{"compound": "GaAl2N3", "space_group": "Cmc21", "method": "a calculation of effective masses (r2SCAN on HSE06's structure, without spin-orbit coupling)", "splitting between the top two valence bands at the VBM [eV]": 0.11}
{"compound": "Nb31VGe15B", "space_group": "Cm", "method": "DFT-r2SCAN", "E_f [eV per atom]": -0.50}
{"compound": "BaScO2F", "space_group": "P4/mmm", "method": "DFT-r2SCAN", "ρ_calc [g cm⁻³]": 5.37, "E_compound − E_competing phases [meV/atom]": 75, "cohesive energy per atom [eV per atom]": 6.24}
{"compound": "LiPb3SiSe4Br3", "space_group": "P63", "method": "DD-RSH-CAM with spin-orbit coupling", "theoretical VBM–CBM gap [eV]": 2.99}
{"compound": "NaBiTi2O6", "space_group": "I4mm", "method": "r2SCAN, without spin-orbit coupling, over all directions", "CBM effective mass [m_0]": 1.16}
{"compound": "Ca12Hf5GeO24", "space_group": "P-1", "method": "DFT-r2SCAN", "net spin moment [μ_B/atom]": 0.00}
{"compound": "RbNb3O7(O2)", "space_group": "C2/m", "method": "DFT-HSE06", "V/N [Å3/atom]": 15.0}
{"compound": "Cs2Cu6S5", "space_group": "I4/mmm", "method": "DFT-r2SCAN", "V/N [Å3/atom]": 19.9}
{"compound": "Al38VN39", "space_group": "P31m", "system": "species: N2", "method": "DFT-r2SCAN", "N2 removal energy averaged over the entire N2 content [eV per molecule]": 6.43, "total releasable N2 content by weight [%]": 33.7}
{"compound": "Zr2Tl", "space_group": "P63/mmc", "system": "oxygen interstitial defect (O_i)", "method": "DFT-r2SCAN", "remark": "in a cell of 18 atoms", "Eb of one added O atom [eV]": 4.39, "ΔV_rel(O_i) [Å3]": 6.6}
{"compound": "(C16H17ONSe)(C16H17O2N)", "space_group": "P1", "method": "r2SCAN+D4", "theoretical VBM–CBM gap [eV]": 2.14}
{"compound": "Pd12Ag6Tl", "space_group": "R-3", "system": "(32-51) slab", "method": "DFT-r2SCAN", "surface energy γ [J m⁻²]": 1.26}
{"compound": "KTaN2", "space_group": "R-3m", "method": "DFT-r2SCAN", "net spin moment [μ_B/atom]": 0.00}
{"compound": "Sr2CaF6", "space_group": "Immm", "method": "DFT-HSE06", "theoretical VBM–CBM gap [eV]": 9.14}
{"compound": "Mn6Pd7Ge5", "space_group": "Imm2", "method": "DFT-r2SCAN", "V/N [Å3/atom]": 15.3}
{"compound": "Ni9Al6Si10", "space_group": "R3m", "method": "DFT-r2SCAN", "V/N [Å3/atom]": 13.1}